First-principles data

MoGeC2 (11-20) surface in P3m1, no. 156, 6.4 Å thick film
functional: PBEsol
work function φ: 4.69 eV

hafnium tungsten aluminum carbide (Hf2W2AlC3) in P-3m1, no. 164, neutral W-on-Hf antisite (3-fold site), 48-atom supercell
functional: PBE
mean outward displacement of first-shell atoms from the defect site: -0.060 Å
greatest distance moved by any host atom: 0.200 Å

graphite (C) in P63/mmc, sheet, 2 layers
functional: rev-vdW-DF2
mean nearest-neighbor separation: 1.423 Å
z_max − z_min of the atomic positions: 3.337 Å
average spacing between adjacent layers: 3.337 Å

ordered Pd3Zn0.5Hg0.5 in P-6m2, no. 187
functional: PBE
remark: doubtful
D(E) averaged from about 0.4 eV below to about 0.4 eV above E_F: 0.779 states/eV per atom

CrB-type SrSi in Cmcm, (100) surface, 7.2 Å film
functional: PBE+D3
work function φ: 3.34 eV

3R-CaSi2 (10-11) surface in R-3m, no. 166, 19.4 Å thick film
functional: r²SCAN
D(E) averaged from about 0.2 eV below to about 0.2 eV above E_F: 0.309 states/eV per atom

gallium phosphide (GaP) in R-3m, no. 166, (0001) face, 12.6 Å thick film
functional: LDA
mean nearest-neighbor separation: 2.301 Å
z_max − z_min of the slab's atomic positions: 10.22 Å
minimum atomic pair distance r_min: 2.262 Å

tungsten titanium carbide (WTiC2) in R-3m, no. 166, neutral W-on-Ti antisite, 28-atom supercell
functional: PBE
mean outward displacement of first-shell atoms from the defect site: 0.005 Å
greatest distance moved by any host atom: 0.035 Å

Na6O2BrCl in Fm-3m, neutral Br vacancy, 40-atom cell
functional: PBEsol
calculated maximum gap around the Fermi energy: 1.422 eV
calculated gap between the highest occupied and lowest unoccupied levels: 0.000 eV

NaLi3InVO6 in P1
functional: PBEsol
theoretical density: 3.470 g/cm3
mean nearest-neighbor separation: 1.857 Å
lattice parameter a: 4.990 Å
lattice parameter b: 5.716 Å
c-axis length: 5.836 Å
mean separation ⟨d⟩ between lithium and its 4 closest neighbors: 1.991 Å

yttrium scandium indium nitride (Y2Sc2InN5) in R-3m, no. 166, neutral Sc vacancy, 30-atom supercell
functional: TPSS
remark: doubtful: the moment doesn't fit the electron count, so bands are partly filled on this k-mesh
calculated maximum gap around the Fermi energy: 1.266 eV
calculated gap between the highest occupied and lowest unoccupied levels: 0.000 eV

SrIn2SbP in P63mc, (11-20) surface, 6.6 Å film
functional: PBEsol
work function φ: 3.98 eV

nickel zinc silicide (Ni2Zn3Si) in Fd-3m, no. 227, neutral N in an interstitial position, 24-atom supercell
functional: PBE
greatest distance moved by any host atom: 0.275 Å

ordered In0.25Ga0.5Al0.25P in Cm, no. 8
functional: PET-MAD-S 1.6 (machine-learned potential)
ΔE_f: -0.51 eV atom⁻¹

hafnium tungsten telluride (HfWTe8) in P422, no. 89, (100) face, 19.4 Å thick film
functional: PBE
D(E) averaged from about 0.2 eV below to about 0.2 eV above E_F: 0.500 states/eV per atom

ordered In0.5Ga0.5As in P3m1, no. 156
functional: PBEsol
atomic volume: 25.5 Å³ per atom

zinc-blende CuBr (110) surface, 15.8 Å thick film
functional: PET-MAD-S 1.6 (machine-learned potential)
remark: doubtful: the cells may differ in a second way, such as a distortion that only some of them made, so their differences needn't come from the stated change
surface energy per unit area: 0.04 J/m^2

Si2CGe in Pmn21, (110) surface, 9.2 Å film
functional: revPBE
remark: doubtful: it includes the strain energy of another functional's geometry
surface energy per unit area: 1.23 J/m^2

PtCu3Al8 in C222, neutral Al-on-Cu antisite (site 2 of 3), 36-atom cell, from the pure elements
functional: RPBE
remark: doubtful: it includes the strain energy of another functional's geometry
E_form: 0.81 eV

Mg2Cd2ZnHgO6 in Cm, no. 8
functional: r²SCAN
mean separation ⟨d⟩ between zinc and its 4 closest neighbors: 1.998 Å
mean separation ⟨d⟩ between mercury and its 4 closest neighbors: 2.267 Å

FeTeS in Pmn21, (100) surface, 9.0 Å film
functional: optB86b-vdW
remark: doubtful: it includes the strain energy of another functional's geometry
surface energy per unit area: 1.28 J/m^2

scheelite-type HfGeO4 (101) surface, 8.8 Å thick film
functional: PBEsol
ionization potential: 6.25 eV

BeTiCTe in R3m, (11-20) surface, 5.0 Å film
functional: PBE
remark: doubtful: the cells may differ in a second way, such as a distortion that only some of them made, so their differences needn't come from the stated change
ionization potential: 4.18 eV

monoclinic HfO2 (001) surface in P2_1/c, no. 14, 7.8 Å thick film
functional: PBE
surface energy per unit area: 1.35 J/m^2

potassium tin bromide (KSn2Br5) in I4/mcm, no. 140, neutral Br vacancy (4-fold site), 32-atom supercell
functional: PBE
calculated maximum gap around the Fermi energy: 2.382 eV
calculated gap between the highest occupied and lowest unoccupied levels: 0.000 eV

ordered Hf0.5Ti0.5N (10-10) surface in P-3m1, no. 164, 10.7 Å thick film
functional: WC
D(E_F): 0.422 states/eV per atom

ordered Hf0.5Zr0.5SiO4 in I-4m2, no. 119, neutral O vacancy (site 2 of 2), 36-atom supercell
functional: HSE06@PBE
calculated maximum gap around the Fermi energy: 3.990 eV
calculated gap between the highest occupied and lowest unoccupied levels: 3.990 eV

manganese palladium telluride (MnPdTe2) in P-3m1, no. 164, (10-10) face, 3.6 Å thick film
functional: PBEsol
net magnetic moment μ: 0.99 Bohr magnetons per atom

ordered In0.5Ga0.5N in Pmn2_1, no. 31
functional: GFN1-xTB (tight binding)
Debye temperature Θ_D from the average sound velocity: 343.2 K

PdNiGe2 in Pmn21, (100) surface, 7.0 Å film
functional: r²SCAN
work function φ: 4.60 eV

potassium silver oxide (KAgO2) in P2_1/c, no. 14, (010) face, 3.7 Å thick film
functional: PBEsol
surface energy per unit area: 0.12 J/m^2

PtPdSi2 in Pmn21
functional: PBE
D(E) averaged from about 0.4 eV below to about 0.4 eV above E_F: 0.281 states/eV per atom